With PBE, we obtain for Mg$_{2}$IrP (P6$_{3}$/mmc) a formation energy of -0.5 eV/atom.

Calculations on Cu$_{4}$Au$_{2}$O$_{7}$ (C2) with r²SCAN yield a spin polarisation of a current along its best direction of 0.0 %, a largest altermagnetic splitting of 0.00 eV, a mean altermagnetic splitting of 0.000 eV and a lead of the best altermagnetic order over the best other of -3.6 meV per magnetic atom.

With r²SCAN+U, we obtain for BaMnCl$_{5}$ (P4/mmm) a largest atomic moment of 3.93 μB, a magnetisation of 0.22 T, a size of the spin polarisation at Fermi level of 100 % and a lead of parallel spins over the best other order of 24.6 meV per magnetic atom.

With r²SCAN, we obtain for Ba3CaRu2O9 (P63/mmc) a density of 6.01 g/cm³ and a cohesive energy of 5.47 eV/atom.

Calculations on MgCdTe$_{2}$ (I$\bar{4}$2d) with PBE yield a volume of 35 Å³/atom.

With r²SCAN, we obtain for AlSbO$_{4}$ (I4$_{1}$md) a bulk modulus of 222 GPa.

Calculations on KBS$_{2}$ (I$\bar{4}$2d) with HSEsol yield a magnetic moment of 0.0 μB/atom.

Calculations on RbAg$_{2}$NbS$_{4}$ (C2/m) with r²SCAN yield a magnetic moment of 0.0 μB/atom.